- weberite-type MgAg2InF7, titanium substituting for indium, site fraction 1/4: r²SCAN+D3(BJ)-ATM (remark: doubtful: the moment doesn't fit the electron count, so bands are partly filled on this k-mesh) cell spin magnetic moment 0.889 μ_B, highest spin moment of any atom 0.642 μ_B